DFT results

crystal	space group	case	theory	remark	result
Co5CuGa4	P4/mmm	(110) surface, 8.0 Å film	r2SCAN+rVV10	-	electronic density of states near the Fermi level (within about 0.2 eV) 0.501 states/eV per atom; spin polarisation of the electronic states near the Fermi level -21.63 %; maximum site-projected spin moment 1.851 μ_B
hexagonal ZnTe	P6422	Mo-on-Zn substitution, substituted fraction x = 1/12	DFT (r2SCAN)	-	a-axis lattice constant 4.230 Å; lattice constant c 9.839 Å; average of the 4 shortest interatomic distances from the doping site 2.835 Å; ΔV_atom/V_atom -1.323 %
orthorhombic Pb2CdSe2Te	Immm	(010) slab, 12.1 Å thick film	DFT-PBEsol	doubtful: the gap is so narrow that the bands may be crossed or inverted	calculated energy band gap 0.11 eV
tetragonal IrPt8	I4/mmm	(001) slab, 3.9 Å thick film	DFT (r2SCAN)	-	surface energy γ 2.09 J m⁻²
hexagonal MgFe2	P63/mmc	-	DFT (r2SCAN)	-	electronic density of states near the Fermi level (within about 0.4 eV) 0.681 states/eV per atom; spin polarisation of the electronic states near the Fermi level -51.50 %; maximum site-projected spin moment 2.750 μ_B
Sc2Si3	Fdd2	(100) surface, 4.5 Å film	MS1	doubtful: it includes the strain energy of another functional's geometry	surface energy γ 1.10 J m⁻²
Ru2CoCuAl4	P4mm	(110) surface, 6.3 Å film	HISS	doubtful	work function Φ 4.78 eV
Sr5N2Se2	C2/m	-	DFT-PBEsol	-	incompressibility 48 GPa